Simulation summary

Task: estimate the r2SCAN+rVV10 result for HfCl4 adsorbed on a full inhibitor layer of aniline (bound by aniline → C6H6N* + H*; 3.6 per nm²) on clean CoSi₂(111) terminated by a Si-Co-Si trilayer (1.10 nm² supercell).
Answer: shortest Cl–H distance between the molecule and an inhibitor (Cl in the molecule, H in the inhibitor) 2.59 Å, shortest Hf–C distance between the molecule and an inhibitor (Hf in the molecule, C in the inhibitor) 2.68 Å, h(Hf) of the precursor above the uppermost heavy atom of the unperturbed layer 0.8 Å and net Bader charge of the adsorbed molecule -0.10 e

Q: What does r2SCAN+rVV10 give for MoO2Cl2 adsorbed on a full inhibitor layer of (dimethylamino)trimethylsilane (bound by SiMe3(NMe2) + H* → SiC3H9* + C2H7N; 2.8 per nm²) on hydroxyl-covered wurtzite ZnO(0001) (bridging OH coverage 5.6 nm⁻²) (1.44 nm² supercell) (remark: the polar slab has an unscreened field)?
A: The shortest Cl–H distance between the molecule and an inhibitor (Cl in the molecule, H in the inhibitor) is 3.01 Å, the h(Mo) of the precursor above the uppermost heavy atom of the unperturbed layer is 3.2 Å and the net Bader charge of the adsorbed molecule is -0.01 e.

Task: estimate the r2SCAN+rVV10 result for MoCl5 adsorbed on a full inhibitor layer of butylsilane (bound by SiH3(nBu) → SiC4H11* + ½ H2; 4.7 per nm²) on W(110) (clean surface) (1.48 nm² supercell) (remark: the adsorbed precursor is ionized, so this holds only at about one per cell).
Answer: shortest Cl–H distance between the molecule and an inhibitor (Cl in the molecule, H in the inhibitor) 2.79 Å, h(Mo) of the precursor above the uppermost heavy atom of the unperturbed layer 2.0 Å and net Bader charge of the adsorbed molecule -0.58 e

Q: What does r2SCAN+rVV10 give for MoCl5 adsorbed on a full inhibitor layer of aniline (bound by aniline → C6H6N* + ½ H2; 2.4 per nm²) on Ta(110) (clean surface) (1.23 nm² supercell) (remark: the adsorbed precursor is ionized, so this holds only at about one per cell)?
A: The shortest Cl–H distance between the molecule and an inhibitor (Cl in the molecule, H in the inhibitor) is 2.44 Å, the h(Mo) of the precursor above the uppermost heavy atom of the unperturbed layer is 2.8 Å and the net Bader charge of the adsorbed molecule is -0.89 e.